Simulation summary

[HSE06 + spin-orbit coupling] C16H8Cl2Cu2N4O2 (#2), holes (remark: The holes are so heavy that they may hop rather than move in bands, which the calculation assumes): Seebeck coefficient at 600 K (doping 1e+18 per cm³) = 667 μV/K, Seebeck coefficient at 600 K (doping 1e+19 per cm³) = 552 μV/K, Seebeck coefficient at 600 K (doping 1e+20 per cm³) = 355 μV/K, Seebeck coefficient at 600 K (doping 1e+21 per cm³) = 156 μV/K